Computed values

Na2CeP2 (P-3m1) was studied in r2SCAN shifted to the HSE06 gap, where its calculated absorption threshold measured from the band-gap energy equals 0.41 eV, its direct optical absorption onset E_onset at 10 μm⁻¹ equals 1.89 eV, its α_dir(589 nm) equals 28 per μm and its ideal solar cell efficiency η (thickness L = 0.5 μm, direct absorption) equals 19.6 %.
Ac2CuUS6 (C2/m) was studied in r2SCAN shifted to the HSE06 gap, where its calculated absorption threshold measured from the band-gap energy equals 0.07 eV, its direct optical absorption onset E_onset at 10 μm⁻¹ equals 1.91 eV, its α_dir(589 nm) equals 36 per μm and its ideal solar cell efficiency η (thickness L = 0.5 μm, direct absorption) equals 25.4 %.
C14H10CdN6S2 (P-1) was studied in r2SCAN+rVV10 shifted to the HSE06 gap, where its calculated absorption threshold measured from the band-gap energy equals 0.07 eV, its direct optical absorption onset E_onset at 10 μm⁻¹ equals 2.89 eV, its α_dir(589 nm) equals 0.00 per μm and its ideal solar cell efficiency η (thickness L = 0.5 μm, direct absorption) equals 5.9 %.
IrAs3O9 (P-1) was studied in r2SCAN shifted to the HSE06 gap, where its calculated absorption threshold measured from the band-gap energy equals 0.56 eV, its direct optical absorption onset E_onset at 10 μm⁻¹ equals 3.63 eV, its α_dir(589 nm) equals 0.00 per μm and its ideal solar cell efficiency η (thickness L = 0.5 μm, direct absorption) equals 3.1 %.